1. Pt3CaB in P4mm, #99: DFT-r2SCAN density 13.45 g/cm3, cohesive energy 5.84 eV atom⁻¹, density of states at the Fermi level 0.31 per eV per atom
2. alpha-LiBO2: DFT-r2SCAN density 2.24 g/cm3, decomposition energy ΔEd (compound minus competing phases) 16 meV/atom, cohesive energy 5.91 eV atom⁻¹ [experimental value: density 2.18 g/cm³]
3. Mo2FeMgO8 in C2/m, #12: r2SCAN+U density 4.14 g/cm3, decomposition energy ΔEd (compound minus competing phases) 14 meV/atom
4. TlNaSe2 in R-3m, #166: r2SCAN+rVV10 density 6.42 g/cm3, decomposition energy ΔEd (compound minus competing phases) 25 meV/atom, cohesive energy 2.88 eV atom⁻¹
5. NiCaGe in P2_13, #198: DFT-r2SCAN density 4.76 g/cm3, decomposition energy ΔEd (compound minus competing phases) 20 meV/atom, cohesive energy 4.09 eV atom⁻¹, density of states at the Fermi level 0.24 per eV per atom
6. ScCa2Si2 in P4/mbm, #127: DFT-r2SCAN density 2.52 g/cm3, decomposition energy ΔEd (compound minus competing phases) 131 meV/atom, cohesive energy 4.05 eV atom⁻¹, density of states at the Fermi level 0.04 per eV per atom
7. KFeGeO4 in P63: DFT-r2SCAN density 3.36 g/cm3, decomposition energy ΔEd (compound minus competing phases) 18 meV/atom, cohesive energy 4.80 eV atom⁻¹
8. Co2CaNaF7 in Imma, #74: r2SCAN+U density 3.75 g/cm3
9. VMo4AlB2 in I4/mcm: DFT-r2SCAN density 8.02 g/cm3, decomposition energy ΔEd (compound minus competing phases) 66 meV/atom, cohesive energy 5.83 eV atom⁻¹, density of states at the Fermi level 0.44 per eV per atom
10. IrLuLiSb in F-43m, #216: DFT-PBE density 11.52 g/cm3, decomposition energy ΔEd (compound minus competing phases) 62 meV/atom, cohesive energy 4.68 eV atom⁻¹, density of states at the Fermi level 0.01 per eV per atom
11. NbLa2LiO6 in P2_1/c, #14: DFT-r2SCAN density 6.10 g/cm3, decomposition energy ΔEd (compound minus competing phases) 5 meV/atom, cohesive energy 6.61 eV atom⁻¹
12. Th2AsI2 in R-3m, #166: DFT-PBE density 7.07 g/cm3, decomposition energy ΔEd (compound minus competing phases) -48 meV/atom, cohesive energy 4.89 eV atom⁻¹, density of states at the Fermi level 0.62 per eV per atom